Simulation summary

| Compound | Space group | Functional | Result |
|---|---|---|---|
| Fe₄NiIr₂ | No. 15 | r2SCAN | largest local spin moment inside an integration sphere 3.03 Bohr magnetons; energy difference E_non-AM − EAM between the most stable non-altermagnetic and altermagnetic orders -147 meV per magnetic atom |
| C₆H₁₀Br₂Cl₂CuN₈ | No. 14 | r2SCAN+rVV10 | electron occupation of the 1s subshell per hydrogen atom 0.6; centre of gravity of the occupied H 1s states with respect to the top of the valence band -6.56 eV; electron occupation of the 4p subshell per bromine atom 5.6; centre of gravity of the occupied Br 4p states with respect to the top of the valence band -1.61 eV; electron occupation of the 3p subshell per chlorine atom 5.1; centre of gravity of the occupied Cl 3p states with respect to the top of the valence band -3.21 eV |
| BaAg3 | Pnma | r2SCAN | average volume per atom 25.4 Å³/atom |
| Ba₂AuGa₅ | No. 63 | r2SCAN | mean Ba Bader volume 27.1 Å3; mean Au Bader volume 32.2 Å3; mean Ga Bader volume 23.3 Å3 |